- Co6GeSi5Zr (space group No. 183): RPBE (remark: doubtful: it includes the strain energy of another functional's geometry) excess enthalpy over a mechanical mixture of P6/mmm ZrCo6Ge6 and P6/mmm ZrCo6Si6 -10.54 meV per atom
- Co6Ge2Si4Zr (space group No. 156): DFT (LDA) excess enthalpy over a mechanical mixture of P6/mmm ZrCo6Ge6 and P6/mmm ZrCo6Si6 -3.105 meV per atom